When W4Cu (space group I4/m, tetragonal) is calculated with PET-OMAD-S (machine-learned potential), the elastic constant C44 is 120.8 GPa, the ν (Hill average) is 0.367, the polycrystalline P-wave velocity is 4.529 km s⁻¹, the isotropic aggregate VS is 2.073 km s⁻¹ and the ΘD (elastic) is 281.7 K.

When Si5C2Ge2Sn (space group R3m, rhombohedral) is calculated with PET-MAD-S 1.6 (machine-learned potential), the elastic constant C44 is 34.46 GPa, the ν (Hill average) is 0.315, the polycrystalline P-wave velocity is 5.844 km s⁻¹, the isotropic aggregate VS is 3.038 km s⁻¹ and the ΘD (elastic) is 391.2 K.

When Cs5AgCl4 (space group I4/mmm, tetragonal) is calculated with PET-MAD-S 1.6 (machine-learned potential), the elastic constant C44 is 3.64 GPa, the ν (Hill average) is 0.291, the polycrystalline P-wave velocity is 2.489 km s⁻¹, the isotropic aggregate VS is 1.352 km s⁻¹ and the ΘD (elastic) is 127.0 K.

When Ca2MgNSb (space group P4/mmm, tetragonal) is calculated with DFT-r2SCAN, the elastic constant C44 is 68.82 GPa, the ν (Hill average) is 0.175, the polycrystalline P-wave velocity is 6.114 km s⁻¹, the isotropic aggregate VS is 3.838 km s⁻¹ and the ΘD (elastic) is 457.8 K.

When ScZnCoGa (space group F-43m) is calculated with DFT-PBEsol, the elastic constant C44 is 58.72 GPa, the free-carrier plasma energy averaged over all directions is 4.210 eV, the product of resistivity and electron mean free path, averaged over directions is 10.73 10⁻¹⁶ Ω m², the ν (Hill average) is 0.370, the polycrystalline P-wave velocity is 4.973 km s⁻¹ and the isotropic aggregate VS is 2.257 km s⁻¹.

When ordered GeS0.6Se0.4 (space group R-3m, rhombohedral) is calculated with DFT-r2SCAN, the elastic constant C44 is 67.32 GPa, the ν (Hill average) is 0.201, the polycrystalline P-wave velocity is 5.136 km s⁻¹, the isotropic aggregate VS is 3.143 km s⁻¹ and the ΘD (elastic) is 376.6 K.

When TiPtSi (space group P-62m, hexagonal) is calculated with PET-OMat-S (machine-learned potential), the elastic constant C44 is 90.83 GPa, the ν (Hill average) is 0.314, the polycrystalline P-wave velocity is 5.368 km s⁻¹, the isotropic aggregate VS is 2.795 km s⁻¹ and the ΘD (elastic) is 377.2 K.

We ran SevenNet-l3i5 (machine-learned potential) on TiPtO4 (space group I41md, tetragonal) and found that its elastic constant C44 is 82.24 GPa, its ν (Hill average) is 0.355, its polycrystalline P-wave velocity is 6.483 km s⁻¹, its isotropic aggregate VS is 3.076 km s⁻¹ and its ΘD (elastic) is 461.3 K.